Formula, Space group, Case, Theory, Remark, Result
Y₂Pt₂O₇, "Fd3̄m, no. 227", -, MACE-MPA-0 (machine-learned potential), -, volume 12.3 Å³ per atom
SrLaGaO₄, "I4mm, no. 107", "(110) biaxial strain, ε∥ = +1.5%, ε⊥ = 0", PET-OMat-S+D3(BJ) (machine-learned potential), -, "energy relative to the unstrained cell 6.260 meV/atom; mean in-plane stress, positive in tension 4.793 GPa"
cubic SrHfO₃, "Pm3̄m, no. 221", at a pressure of 3 GPa, PBE, -, mean electron mass 0.48 electron masses
BeHg2Zn, P21, -, r2SCAN, -, density of states within about 0.2 eV of the Fermi level 0.260 states/eV per atom
HfZr2TiN4, P4mm, -, BLYP, doubtful: it includes the strain energy of another functional's geometry, energy of formation -1.65 eV per atom
Hf₃NbTi₂C₆, "C2/m, no. 12", biaxially strained by +1% in the (001) plane, PBE, -, lattice constant a 16.67 Å; lattice constant b 3.231 Å; lattice constant c 5.514 Å; density 9.401 g/cm³; mean distance to the nearest neighbour 2.251 Å; shortest distance from Ti to its first shell of neighbours 2.218 Å
Sr₂TiNbO₆, "P4/mmm, no. 123", biaxially strained by -0.8% in the (110) plane, WC, -, volume 12.3 Å³ per atom
cubic perovskite PbTiO₃, -, -, HSE06, -, calculated band gap 2.75 eV